Computed values

With DFT-r2SCAN, we obtain for L12 AlZr$_{3}$ an ε′(633 nm) of 1.8 and an imaginary dielectric function ε$_{2}$(633 nm) of 20.
With DFT-r2SCAN, we obtain for Cu$_{2}$Ni$_{2}$Ti in Immm an ε′(633 nm) of 3.4 and an imaginary dielectric function ε$_{2}$(633 nm) of 25.
With DFT-r2SCAN, we obtain for In$_{2}$IrLa$_{4}$ in C2/m an ε′(633 nm) of -1.5 and an imaginary dielectric function ε$_{2}$(633 nm) of 16.
With DFT-r2SCAN, we obtain for TaTiP in Pnma an ε′(633 nm) of 3.0 and an imaginary dielectric function ε$_{2}$(633 nm) of 26.
Calculations on AgTi$_{2}$N in R$\bar{3}$m with DFT-r2SCAN yield an ε′(633 nm) of 3.1 and an imaginary dielectric function ε$_{2}$(633 nm) of 14.
Calculations on PtAu2In2Bi2 in C2/m with r²SCAN+rVV10 yield an ε′(633 nm) of -12 and an imaginary dielectric function ε$_{2}$(633 nm) of 29.
Calculations on SnGa$_{12}$In$_{3}$ in P4/mmm with DFT-r2SCAN yield an ε′(633 nm) of -49 and an imaginary dielectric function ε$_{2}$(633 nm) of 25.
Calculations on Bi$_{2}$Sc$_{2}$Ca$_{2}$P in I4/mmm with r²SCAN+rVV10 yield an ε′(633 nm) of 8.4 and an imaginary dielectric function ε$_{2}$(633 nm) of 11.
With DFT-r2SCAN, we obtain for Mg3In in R-3m an ε′(633 nm) of -30 and an imaginary dielectric function ε$_{2}$(633 nm) of 23.
With DFT-r2SCAN, we obtain for AlZnNi$_{3}$La in P2/m an ε′(633 nm) of -6.3 and an imaginary dielectric function ε$_{2}$(633 nm) of 17.
Calculations on Au$_{2}$MgLu in Fm$\bar{3}$m with DFT-r2SCAN yield an ε′(633 nm) of -13 and an imaginary dielectric function ε$_{2}$(633 nm) of 4.6.
Calculations on NiRh in C2/m with DFT-r2SCAN yield an ε′(633 nm) of -19 and an imaginary dielectric function ε$_{2}$(633 nm) of 30.